Calculated properties

Within GAM, a neutral Mo vacancy (site 2 of 2) in TiMo2Si2C5 [R3m] (40-atom cell, from the pure elements) (remark: doubtful: it includes the strain energy of another functional's geometry) is found to have a ΔE_f of 1.49 eV.
Within HSE06+D3(BJ), neutral H in an interstitial position in orthorhombic W2TiMoS8 [Pmm2, no. 25] (supercell size: 24 atoms, reference: pure elements) (remark: doubtful: it includes the strain energy of another functional's geometry) is found to have a ΔE_f of -0.23 eV.
A neutral Au-on-Cu antisite (4-fold site) in tetragonal Ba2AuCu3As4 [P-4m2, no. 115] (supercell size: 40 atoms, reference: pure elements) was studied in GGA-PBEsol, where its ΔE_f equals -0.06 eV.
Within GGA-PBEsol, a neutral Se-on-P antisite in monoclinic Sc4PSe2S [P2/m, no. 10] (supercell size: 32 atoms, reference: pure elements) is found to have a ΔE_f of 0.18 eV.
Within r2SCAN-L, a neutral Ru vacancy (site 3 of 3) in Sc4Ru3Pd [P4/mmm] (32-atom cell, from the pure elements) (remark: doubtful: it includes the strain energy of another functional's geometry) is found to have a ΔE_f of 1.53 eV.
Within HSE, a neutral Al vacancy (next to 4 Sb) in GaAlAsSb [P-4m2] (32-atom cell, from the pure elements) (remark: doubtful: it includes the strain energy of another functional's geometry) is found to have a ΔE_f of 3.09 eV.
A neutral Ba vacancy (site 1 of 2) in Ba3TaSn2O9 [P2/m] (30-atom cell, from the pure elements) was studied in SevenNet-0 (machine-learned potential), where its ΔE_f equals 3.85 eV.
A neutral Ga-on-In antisite (site 1 of 3) in trigonal ordered In0.375Ga0.125Al0.5P [P3m1, no. 156] (supercell size: 48 atoms, reference: pure elements) was studied in r²SCAN, where its ΔE_f equals -0.45 eV.
A neutral O vacancy defect in tetragonal Ti3PtO [I4/mcm, no. 140] (supercell size: 40 atoms, reference: pure elements) was studied in HSE (remark: doubtful: it includes the strain energy of another functional's geometry), where its ΔE_f equals 5.57 eV.
A neutral Ga-on-Pt antisite in monoclinic Rh3PtGa2 [P2/m, no. 10] (supercell size: 24 atoms, reference: pure elements) was studied in GGA-PBEsol, where its ΔE_f equals -0.95 eV.
Within SevenNet-l3i5 (machine-learned potential), neutral H in an interstitial position in triclinic Ca3Mg7In4 [P-1, no. 2] (supercell size: 28 atoms, reference: pure elements) is found to have a ΔE_f of 0.08 eV.
Within r2SCAN+D3(BJ)-ATM, a neutral Zr self-interstitial in hexagonal Zr3V2Ge3 [P6_3/mcm, no. 193] (supercell size: 32 atoms, reference: pure elements) is found to have a ΔE_f of 3.67 eV.